GaN (gallium nitride), Fe_Ga-S_N associate, charge +1, C3v symmetry, local vibrational mode: the 2nd highest of 2, 2-fold degenerate, in a phonon gap by r²SCAN -> proportion of the vibrational mode's kinetic energy localised on the sulfur of the defect 0.76, mode KE fraction on one Ga at 2.25 Å from defect S (max. of 3 values) 0.08, fraction of the mode's kinetic energy on a Ga atom 2.25 Å from the defect's S atom (2nd largest fraction among 3 such atoms) 0.07, fraction of the mode's kinetic energy on a Ga atom 2.25 Å from the defect's S atom (3rd largest fraction among 3 such atoms) 0.07
diamond cubic Si (Fd-3m), interstitial O next to interstitial O, charge 0, Cs symmetry, local vibrational mode: the highest of 4, an asymmetric Si-O-Si stretch by r²SCAN -> mode kinetic energy fraction on one of the two defect O atoms 0.77, fraction of the mode's kinetic energy on a Si atom 1.62 Å from the defect's O atom 0.10, fraction of the mode's kinetic energy on a Si atom 1.64 Å from the defect's O atom 0.09, mode kinetic energy fraction on the second of the defect's two O atoms 0.03, vibration angle from a ⟨111⟩ direction for one of the two defect O atoms 8 deg
monoclinic hafnia, Sn_Hf-N_i associate, charge -1, at a 3-fold site of O, C1 symmetry, local vibrational mode: the only one, mainly a stretch of O-N by r²SCAN -> proportion of the vibrational mode's kinetic energy localised on the nitrogen of the defect 0.55, modal KE fraction (O neighbour, 1.45 Å from defect N) 0.42
4H-SiC (P63mc), Al on Si's site next to interstitial C, 4H polytype, charge 0, Cs symmetry, local vibrational mode: the 2nd highest of 2, in a phonon gap by r²SCAN -> modal kinetic energy fraction (one C at 1.29 Å from the defect C) 0.22, proportion of the vibrational mode's kinetic energy localised on the carbon of the defect 0.21, fraction of the mode's kinetic energy on a nearby Si atom 0.14, fraction of the mode's kinetic energy on a Si atom 1.79 Å from the defect's C atom 0.14, fraction of the mode's kinetic energy on a Si atom 1.98 Å from the defect's C atom 0.04, angle of the mode eigenvector to the crystallographic c axis at the defect's carbon atom 44 deg